Computed values

| Compound | Symmetry | System | Method | Remark | Result |
|---|---|---|---|---|---|
| ordered SnGeTe₂.₂₅S₀.₇₅ | P1 | -3% uniaxial strain along [100] | DFT-LDA | doubtful: it includes the strain energy of another functional's geometry | strain energy per atom -2.586 meV per atom |
| 8H-ZnS | - | -1.2% biaxial strain in the (0001) plane | Stillinger-Weber (force field) | - | strain energy per atom 2.080 meV per atom; mean in-plane stress σ_∥ (positive = tensile) -1.530 GPa |